DFT results

ordered W0.5Mo0.5Al (Pm)
functional: r2SCAN meta-GGA
mean bond length between the Al site and its 11 nearest neighbours: 2.772 angstrom